Calculated properties

- Ta2AgPd3Cu2 (I4/mmm): r2SCAN (remark: doubtful) mixing enthalpy with respect to P4/mmm TaAg2Cu and P4/mmm TaPd2Cu 0.996 meV per atom